Calculated properties

sodium aluminum tin sulfide (NaAlSn2S6) (I-42d) was studied in hybrid DFT (HSE06), where its calculated minimum direct band gap equals 3.41 eV.
Within hybrid DFT (HSE06), Lu3PS3 (Pmmm) is found to have a calculated minimum direct band gap of 0.90 eV.
Within hybrid DFT (HSE06), indium gallium sulfide (InGaS2) (P6_3mc) is found to have a calculated minimum direct band gap of 1.97 eV.
barium lutetium protactinium oxide (Ba2LuPaO6) (Fm-3m) was studied in hybrid DFT (HSE06), where its calculated minimum direct band gap equals 5.40 eV.
Within r2SCAN+U, Fe2OF4 (P-1) is found to have a calculated minimum direct band gap of 2.89 eV.
Within HSEsol, NbLiI2Br4 (C2) is found to have a calculated minimum direct band gap of 1.72 eV and a calculated density of 4.30 g/cc.
Within hybrid DFT (HSE06), rubidium silver rhodium chloride (Rb2AgRhCl6) (Fm-3m) is found to have a calculated minimum direct band gap of 2.30 eV.
copper zirconium bromide (Cu2ZrBr6) (P-3) was studied in optB86b-vdW, where its calculated minimum direct band gap equals 1.45 eV.
Within r2SCAN+rVV10, SrCaS2 (P-3m1) is found to have a calculated minimum direct band gap of 3.20 eV.
Within DFT (r2SCAN), CaCu3Sn4O12 (Im-3) is found to have a calculated minimum direct band gap of 1.76 eV.
lithium chromium tantalum oxide (LiCrTaO4) (Imma) was studied in hybrid DFT (HSE06), where its calculated minimum direct band gap equals 1.92 eV.
Within r2SCAN+rVV10, BaSbO5H3 (P-1) is found to have a calculated minimum direct band gap of 3.93 eV.
Cs2OHCl (P2_1/m) was studied in hybrid DFT (HSE06), where its calculated minimum direct band gap equals 5.44 eV.
calcium iodide (P-3m1) was studied in hybrid DFT (HSE06), where its calculated minimum direct band gap equals 5.28 eV.
Within hybrid DFT (HSE06), lead cadmium tungsten oxide (Pb2CdWO6) (Cm) is found to have a calculated minimum direct band gap of 3.85 eV.
Within hybrid DFT (HSE06), magnesium sulfide (P-6m2) is found to have a calculated minimum direct band gap of 4.25 eV.